| crystal | symmetry | functional | VB1–VB2 splitting [eV] |
|---|---|---|---|
| lutetium copper oxide (LuCuO₃) | Pnma | DFT-r2SCAN | 0.00 |
| CaAg2GeSe4 | Pmn21 | r2SCAN+rVV10 | 0.00 |
| P₂N₆H₁₀S | P2₁/c | r2SCAN+rVV10 | 0.00 |
| Cs2Rb2CdP2 | R-3m | r2SCAN+rVV10 | 0.16 |
| Cs2Ni3Se4 | Fmmm | r2SCAN+rVV10 | 0.22 |
| DyPS4 | I41/acd | DFT-r2SCAN | 0.00 |
| strontium arsenide (SrAs₄) | P4₁2₁2 | r2SCAN+rVV10 | 0.00 |
| yttrium telluride (Y₂Te₃) | R3̄m | r2SCAN+rVV10 | 0.08 |
| monoclinic Sm₂SiO₄Te | - | DFT-r2SCAN | 0.20 |
| sodium praseodymium samarium selenide (Na₃Pr₂SmSe₆) | C2/m | r2SCAN+rVV10 | 0.00 |
| K2Pb3F8 | C2/m | DFT-r2SCAN | 0.09 |
| Ca₃La₃(BO₃)₅ | P6₃mc | DFT-r2SCAN | 0.10 |
| (H₃O)Br·2H₂O | P1 | r2SCAN+rVV10 | 0.16 |
| ordered Sr₀.₇₅Ca₀.₂₅I₂ | R3̄m | r2SCAN+rVV10 | 0.27 |
| C₈H₁₂N₂O₃ | P2₁ | r2SCAN+rVV10 | 0.00 |
| rubidium samarium oxide (RbSmO₂) | R3̄m | DFT-r2SCAN | 0.00 |